Calculated properties

B3LYP-D4/C-PCM with 12 explicit outer waters gives [Al(C2H4NO2)3] dissolved in water (octahedral, singlet, ligand bound by 3 amine N and 3 carboxyl O; ligand, in any protonation state: glycinate) an avg. d(Al–O_carboxyl) of 1.896 Å, a mean aluminum–amine nitrogen bond length of 2.021 Å, a total number of HBs donated to the outer solvating waters of 5 and a number of H-bonds accepted from outer-shell waters of 6.